M11 predicts that K2Ag2TiS4 [P1] has a spectral reflectance at 589 nm of 9.166 %, a real refractive index (589 nm) of 1.868, a k at 589 nm of 0.000, a real refractive index (193 nm) of 2.139 and a k at 193 nm of 0.122. DFT (PBEsol) gives Ta2TiNb3Pt2 [C2] a spectral reflectance at 589 nm of 66.96 %, a real refractive index (589 nm) of 3.978, a k at 589 nm of 4.835, a real refractive index (193 nm) of 1.623 and a k at 193 nm of 2.745. r2SCAN meta-GGA gives Li2RhAl [F-43m] a spectral reflectance at 589 nm of 68.58 % and a real refractive index (589 nm) of 1.746. DFT (PBEsol) gives a Cd-for-Cu substitution (Cd_Cu) in copper(I) nitrate [R-3c] (1/8 substitution) a spectral reflectance at 589 nm of 45.68 %, a real refractive index (589 nm) of 1.214, a k at 589 nm of 2.010, a real refractive index (193 nm) of 1.490 and a k at 193 nm of 0.717. OFR2 gives ScHf2B6 [P-31m] a spectral reflectance at 589 nm of 43.66 %, a real refractive index (589 nm) of 3.889, a k at 589 nm of 1.927, a real refractive index (193 nm) of 1.978 and a k at 193 nm of 1.731. r2SCAN meta-GGA predicts that ZnWSe4 [Pnc2] has a spectral reflectance at 589 nm of 52.78 %, a real refractive index (589 nm) of 2.416, a k at 589 nm of 2.966, a real refractive index (193 nm) of 1.874 and a k at 193 nm of 1.526. r2SCAN meta-GGA gives ZrTiN2H2 [P4mm] a spectral reflectance at 589 nm of 32.18 %, a k at 589 nm of 0.566, a real refractive index (193 nm) of 2.604 and a k at 193 nm of 1.426. r2SCAN meta-GGA predicts that HfTiPd2Cu2Al2 [P-4m2] has a spectral reflectance at 589 nm of 45.75 %, a real refractive index (589 nm) of 2.916, a k at 589 nm of 2.483, a real refractive index (193 nm) of 1.467 and a k at 193 nm of 2.516. DFT (PBEsol) gives Hf2As [P4/nmm] (remark: doubtful) a spectral reflectance at 589 nm of 50.88 % and a k at 589 nm of 2.880. DFT (PBEsol) predicts that a Ti-for-Co substitution (Ti_Co) in C15 NbCo2 (1/16 substitution) has a spectral reflectance at 589 nm of 56.04 %, a real refractive index (589 nm) of 3.092, a k at 589 nm of 3.375, a real refractive index (193 nm) of 0.970 and a k at 193 nm of 2.396. TASK predicts that SnSTe [Pmc21] has a spectral reflectance at 589 nm of 31.31 %, a real refractive index (589 nm) of 3.395, a k at 589 nm of 0.675, a real refractive index (193 nm) of 2.039 and a k at 193 nm of 2.287. v2-sregTM gives Sr2Pd5AuGa2 [P4mm] a spectral reflectance at 589 nm of 60.89 %, a real refractive index (589 nm) of 2.011, a k at 589 nm of 3.391, a real refractive index (193 nm) of 1.157 and a k at 193 nm of 1.115. DFT (PBEsol) gives TaNb2Ge2 [P4/mbm] a spectral reflectance at 589 nm of 53.27 %, a real refractive index (589 nm) of 3.132, a real refractive index (193 nm) of 2.492 and a k at 193 nm of 2.688. r2SCAN meta-GGA gives In substituting for Mg in MgPtO3 [R3c] (1 in 8) (remark: doubtful: the moment doesn't fit the electron count, so bands are partly filled on this k-mesh) a spectral reflectance at 589 nm of 32.84 %, a real refractive index (589 nm) of 3.626, a k at 589 nm of 0.444, a real refractive index (193 nm) of 1.204 and a k at 193 nm of 1.188. r2SCAN+rVV10 predicts that AlIn3N3As [Pm] has a spectral reflectance at 589 nm of 23.84 %, a real refractive index (589 nm) of 2.886, a k at 589 nm of 0.238, a real refractive index (193 nm) of 2.019 and a k at 193 nm of 1.699. r2SCAN meta-GGA predicts that a Cl-for-O substitution (Cl_O) (next to 3 Ca and 3 Cd) in Ca2CdO3 [P-3m1] (1/12 substitution) (remark: doubtful: the moment doesn't fit the electron count, so bands are partly filled on this k-mesh) has a spectral reflectance at 589 nm of 10.51 %, a real refractive index (589 nm) of 1.954, a k at 589 nm of 0.090, a real refractive index (193 nm) of 2.144 and a k at 193 nm of 0.785. r2SCAN meta-GGA gives Pd11PtAl4 [Amm2] a spectral reflectance at 589 nm of 61.65 %, a real refractive index (589 nm) of 3.464, a k at 589 nm of 4.025, a real refractive index (193 nm) of 1.379 and a k at 193 nm of 1.497. HSE06+BSE gives Mg2GaAl2InO8 [Cm] a spectral reflectance at 589 nm of 9.274 % and a real refractive index (589 nm) of 1.876. DFT (PBEsol) gives a Cd-for-Si substitution (Cd_Si) (site 2 of 2) in silica [Ibam] (16.7% Cd substitution) (remark: doubtful: this method may have relaxed the cell to another structure than the given one) a spectral reflectance at 589 nm of 3.729 %, a real refractive index (589 nm) of 1.137 and a k at 589 nm of 0.397. HSE06 hybrid DFT gives TlCrBF6 [P1] a spectral reflectance at 589 nm of 3.438 %, a real refractive index (589 nm) of 1.455, a k at 589 nm of 0.000, a real refractive index (193 nm) of 1.708 and a k at 193 nm of 0.128. G0W0+BSE predicts that tetragonal perovskite SnTiO3 [P4mm] has a spectral reflectance at 589 nm of 17.48 % and a real refractive index (589 nm) of 2.437. r2SCAN meta-GGA predicts that ScInMnMoO6 [R3] (remark: doubtful: two programs disagree under PBEsol) has a spectral reflectance at 589 nm of 12.21 % and a k at 589 nm of 0.024. r2SCAN meta-GGA predicts that W2Pt6CuAg3 [I4mm] has a spectral reflectance at 589 nm of 58.06 %, a real refractive index (589 nm) of 2.912, a k at 589 nm of 3.531, a real refractive index (193 nm) of 1.402 and a k at 193 nm of 1.849. r2SCAN meta-GGA gives RuAl2 [I4/mmm] a spectral reflectance at 589 nm of 41.70 %, a real refractive index (589 nm) of 4.419, a real refractive index (193 nm) of 2.100 and a k at 193 nm of 2.538. DFT (PBEsol) gives Cu4Zn2SiGeSe8 [Amm2] a spectral reflectance at 589 nm of 29.28 %, a real refractive index (589 nm) of 3.154, a k at 589 nm of 0.765, a real refractive index (193 nm) of 2.073 and a k at 193 nm of 2.249. HSE06+BSE gives Ag2AlBS4 [C2] a spectral reflectance at 589 nm of 21.45 % and a real refractive index (589 nm) of 2.725. DFT (PBEsol) gives VMoPt4 [Pmmm] a spectral reflectance at 589 nm of 66.12 %, a real refractive index (589 nm) of 5.054, a k at 589 nm of 4.797, a real refractive index (193 nm) of 1.173 and a k at 193 nm of 2.061. DFT (PBEsol) gives Mo substituting for Re in Li5ReN4 [Pmmn] (1 in 4) a spectral reflectance at 589 nm of 18.79 %, a real refractive index (589 nm) of 2.530, a k at 589 nm of 0.016, a real refractive index (193 nm) of 2.209 and a k at 193 nm of 1.267. r2SCAN meta-GGA gives CsRbTc2F12 [R-3m] a spectral reflectance at 589 nm of 7.180 %, a real refractive index (589 nm) of 1.732, a k at 589 nm of 0.000, a real refractive index (193 nm) of 1.387 and a k at 193 nm of 0.013. r2SCAN meta-GGA gives MgSc2Sn2 [P4/mbm] a spectral reflectance at 589 nm of 51.78 %, a real refractive index (589 nm) of 2.865, a k at 589 nm of 2.971, a real refractive index (193 nm) of 0.964 and a k at 193 nm of 2.382. M06-2X predicts that Se4TeO [C2] has a spectral reflectance at 589 nm of 23.54 %, a k at 589 nm of 0.000, a real refractive index (193 nm) of 2.373 and a k at 193 nm of 3.085. mBEEF gives La2Pd5Pt3Al6 [Pm] a spectral reflectance at 589 nm of 59.29 %, a real refractive index (589 nm) of 1.786, a k at 589 nm of 3.128, a real refractive index (193 nm) of 1.611 and a k at 193 nm of 1.619.